First-principles data

freestanding Hf0.5Zr0.5O2 membrane with (201) faces and 8 cation layers, derived from the antipolar orthorhombic Pbca polymorph, Miller indices referred to a 10.0 × 5.2 × 5.1 Å cell, alternating Hf and Zr planes, 6 H2O adsorbed per 75 Å² cell on each surface; r²SCAN+rVV10 (remark: not checked against measurements); surface stress along the cell's 5.24 Å edge (positive if tensile) -0.53 N/m; surface stress perpendicular to the cell's 5.24 Å edge (positive if tensile) 0.47 N/m; magnitude of the shear surface stress along the cell's 5.24 Å edge 0.24 N/m